DFT-PBEsol run on cubic Ag1 In1 Pd1 Zn1(110) surface in F-43m, film thickness 4.5 Å finished: work function φ = 4.3 eV
HSE06+D3(BJ) run on Ga6Te3SeS2 in Cm, sheet, 1 layer finished: theoretical minimum direct energy gap = 2.546 eV